Within r²SCAN+rVV10 with HSE06 band edges, Fm-3m ThSe(100) on R-3m Cs2O(0001) (remark: this method failed a lab check: a barrier's change between two metals on one substrate) is found to have a ΦBn of 1.61 eV and a ΦBp of 0.657 eV.
the junction between Ge0.875Si0.125 and Si, strained to Si0.75Ge0.25 (110) was studied in HSE06 + spin-orbit coupling, where its CBO (second layer − the first layer) equals -0.317 eV, its VBO (first layer − the second layer) equals 0.821 eV, its computed energy gap of the first layer equals 0.549 eV and its computed energy gap of the second layer equals 1.05 eV.
Fm-3m HgF2(110) on P21/c Ca3WO6(001), fit 2 was studied in r²SCAN+rVV10 with HSE06 band edges, where its VBO (film − the substrate) equals -0.752 eV and its CBO (film − the substrate) equals -2.89 eV.
Within r²SCAN+rVV10 with HSE06 band edges, cubic BaSe(100) on top of orthorhombic perovskite BaTiO3(100) is found to have a VBO (film − the substrate) of 2.41 eV and a CBO (film − the substrate) of 1.56 eV.
NbPt/HfSiO4 was studied in r2SCAN (remark: a learned potential made the glass; this method failed a lab check: effective work function on HfO₂), where its gate electrode EWF equals 4.25 eV.
Within r²SCAN+rVV10, Fm-3m CaF2(111) on I41/amd TbPO4(100) is found to have a work of separation W_sep of 1.13 J m-2, a shortest nearest-neighbour distance across the interface of 2.16 Å and an interface dipole of -0.558 eV.
Within r²SCAN+rVV10 with HSE06 band edges, tetragonal YPO4(100) on top of rhombohedral CuInO2(01-12) is found to have a VBO (film − the substrate) of -2.65 eV and a CBO (film − the substrate) of 3.54 eV.
B1 MgO(100) on an orthorhombic K2PtS2(011) substrate was studied in r²SCAN+rVV10, where its work of separation W_sep equals 0.396 J m-2, its shortest nearest-neighbour distance across the interface equals 2.89 Å and its interface dipole equals 0.598 eV.
face-centered cubic Pd(111) on a cubic ScPt3(111) substrate was studied in r²SCAN+rVV10, where its work of separation W_sep equals 4.19 J m-2, its shortest nearest-neighbour distance across the interface equals 2.75 Å and its Φ(film) − Φ(substrate) equals 0.350 eV.
tetragonal LuPO4(100) on a rhombohedral RbYS2(0001) substrate was studied in r²SCAN+rVV10, where its work of separation W_sep equals 0.183 J m-2, its shortest nearest-neighbour distance across the interface equals 3.01 Å and its interface dipole equals 0.559 eV.
Within r²SCAN+rVV10, Cmcm HfGe2(001) on Fm-3m SrO(100), fit 2 is found to have a shortest nearest-neighbour distance across the interface of 1.96 Å and an interface dipole of 3.60 eV.
trigonal MgI2(0001) on a trigonal CaMg2As2(0001) substrate was studied in r²SCAN+rVV10, where its work of separation W_sep equals 0.269 J m-2, its shortest nearest-neighbour distance across the interface equals 3.15 Å and its interface dipole equals -0.784 eV.
tetragonal Ti3Si2 in #127 was studied in r2SCAN, where its crystallographic density Dx equals 4.38 g cm⁻³, its energy above the lowest-energy combination of other phases equals 13 meV atom⁻¹, its cohesive energy equals 5.47 eV per atom and its DOS(EF) equals 0.75 per eV per atom.
Mn5Si3-type Y5Si3(10-10) on a B1 MgO(100) substrate was studied in r²SCAN+rVV10 (remark: this method failed a lab check: work of separation), where its work of separation W_sep equals 0.764 J m-2.
Within r²SCAN+rVV10, cubic Si(100) on a monoclinic SrAl4O7(110) substrate is found to have a work of separation W_sep of 2.03 J m-2, a shortest nearest-neighbour distance across the interface of 1.72 Å and an interface dipole of 2.16 eV.
hexagonal Co(10-11) on an orthorhombic AlGaN2(010) [wurtzite (10-10)] substrate was studied in r²SCAN+rVV10 (remark: this method failed a lab check: work of separation), where its work of separation W_sep equals 2.59 J m-2.
the junction between Ga0.8125Al0.1875As and In0.5625Ga0.4375As0.0625P0.9375, strained to GaAs (001) was studied in HSE06 + spin-orbit coupling, where its CBO (second layer − the first layer) equals -0.0608 eV, its VBO (first layer − the second layer) equals 0.293 eV, its computed energy gap of the first layer equals 1.53 eV and its computed energy gap of the second layer equals 1.77 eV.
MgCu2-type NdPt2(110) on a tetragonal ZnF2(100) substrate was studied in r²SCAN+rVV10 (remark: this method failed a lab check: work of separation), where its work of separation W_sep equals 2.14 J m-2.
monoclinic NiTi2Te4 (101) in #12 was studied in r2SCAN, where its work function φ equals 4.6 eV.
Within r2SCAN, Ti6Ge2Si in P-62m is found to have a V/N of 16 Å³ per atom.
tetragonal MoSi2(001) on a hexagonal GaN(10-10) substrate was studied in r²SCAN+rVV10, where its shortest nearest-neighbour distance across the interface equals 1.80 Å and its interface dipole equals 0.417 eV.
DyFeRuSiC in Amm2 (partner: Cu(001)) was studied in r²SCAN+rVV10, where its interfacial adhesion work W_adh with Cu(001) at the r²SCAN+rVV10 level equals 3.58 J m-2.
Within r²SCAN+rVV10 with HSE06 band edges, Fm-3m MgO(100) on F-43m ZnTe(100), fit 2 is found to have a VBO (film − the substrate) of -2.71 eV and a CBO (film − the substrate) of 1.95 eV.
P42/mnm SnO2(110) on Cmc21 Sr2Nb2O7(010), fit 2 was studied in r²SCAN+rVV10 with HSE06 band edges, where its VBO (film − the substrate) equals -1.33 eV and its CBO (film − the substrate) equals -2.53 eV.
palmierite-type Ba3P2O8(0001) on a 4H SiC(11-20) substrate was studied in r²SCAN+rVV10, where its work of separation W_sep equals 0.909 J m-2 and its shortest nearest-neighbour distance across the interface equals 1.78 Å.
Within r²SCAN+rVV10 with HSE06 band edges, P-3m1 La2O3(0001) on Pnma SnSe(100), fit 2 is found to have a VBO (film − the substrate) of -2.19 eV and a CBO (film − the substrate) of 2.10 eV.
Within r²SCAN+rVV10 with HSE06 band edges, P42/mnm RuO2(110) on P-6m2 GaSe(0001) (remark: this method failed a lab check: a barrier's change between two metals on one substrate) is found to have a ΦBn of 1.76 eV and a ΦBp of 0.0195 eV.
cubic ScPt3(100) on a cubic CaS(100) substrate was studied in r²SCAN+rVV10 (remark: this method failed a lab check: work of separation), where its work of separation W_sep equals 1.62 J m-2.
CaSnO3/NaSbO3 on NdGaO3(001) was studied in a dielectric-dependent hybrid + spin-orbit coupling, where its VBO (first layer − the second layer) equals 0.211 eV, its computed energy gap of the first layer equals 5.32 eV and its computed energy gap of the second layer equals 3.60 eV.
Within r²SCAN+rVV10, cubic TiN(100) on a CrB-type NiB(010) substrate is found to have a work of separation W_sep of 2.96 J m-2, a shortest nearest-neighbour distance across the interface of 2.00 Å and a Φ(film) − Φ(substrate) of -2.35 eV.
P63/mmc PtSn(10-10) on P-4m2 AlInP2(112) [zincblende (110)] was studied in r²SCAN+rVV10, where its shortest nearest-neighbour distance across the interface equals 2.49 Å and its interface dipole equals -0.643 eV.
tetragonal TiNi4PtAl2 in #139 was studied in r2SCAN, where its incompressibility equals 200 GPa.